DFT results

Compound, Space group, Method, Remark, Net magnetic moment [μB/atom]
Cs2GeSb2, Ibam, r2SCAN meta-GGA, -, 0.00
Sr2BiAlS5, Pnma, r²SCAN+rVV10, -, 0.00
CuZnGa2Si3BN8, Pc, HSE06 hybrid DFT, -, 0.00
Bi3O2S3, I4/mmm, r²SCAN+D4, -, 0.00
manganese molybdenum nitride Mn3MoN4, P-43m, r2SCAN meta-GGA, -, 0.00
Y3Sc2Ge3, P63/mcm, revTPSS, -, 0.00
Ba4PoO6, R-3c, r2SCAN meta-GGA, -, 0.00
cadmium zinc hafnium nitride CdZnHf4N3, P3m1, r2SCAN meta-GGA, -, 0.00
nickel manganese fluoride NiMnF8, Imm2, r²SCAN+rVV10, -, 0.00
titanium mercury carbide Ti4Hg2C3, P-3m1, r2SCAN meta-GGA, -, 0.00
CsSiAsTe, C2/c, r2SCAN meta-GGA, -, 0.00
Hf3SnC2Sb, R3m, r2SCAN meta-GGA, -, 0.00
CsCuSiS3, P2_1, r²SCAN+rVV10, -, 0.00
TaNi7P2, I4/mmm, r2SCAN meta-GGA, -, 0.00
lanthanum platinum boride La7Pt20B8, I4/mmm, r2SCAN meta-GGA, -, 0.00
MoTe2O7, P-1, r²SCAN+rVV10, -, 0.00
barium niobium oxide Ba4Nb6O13, I4mm, r2SCAN meta-GGA, -, 0.04
hafnium titanium gold boride Hf2TiAu2B4, Immm, r2SCAN meta-GGA, -, 0.00
niobium osmium boride Nb2OsB2, P4/mnc, r2SCAN meta-GGA, -, 0.00
lanthanum gallium telluride La2Ga2Te, R-3m, r²SCAN+rVV10, -, 0.00
TcB3O8, Pna2_1, r²SCAN+rVV10, -, 0.00
Bi(SeO3)Cl, Pnma, r²SCAN+rVV10, -, 0.00
nickel hafnium oxide NiHf11O24, P-1, r²SCAN+U, -, 0.00
RbSc15O4, P63/mmc, r2SCAN meta-GGA, the magnetic order is undecided, 0.39
GeSi4C5, P63mc, r²SCAN+rVV10, -, 0.00
Ti2Co2GeTe, P-4m2, r2SCAN meta-GGA, -, 0.00
NiSn4 intermetallic, P3_121, r2SCAN meta-GGA, -, 0.00
Al2GeS4, P31m, HSE06+D3, -, 0.00
gallium aluminum antimonide GaAl2Sb3, Pmn2_1, r²SCAN+rVV10, -, 0.00
SiOSe3, P3_1, r²SCAN+rVV10, -, 0.00
strontium orthogermanate (Sr2GeO4), Fddd, r2SCAN meta-GGA, -, 0.00
CsRbSiTe3, P2_1/c, r²SCAN+rVV10, -, 0.00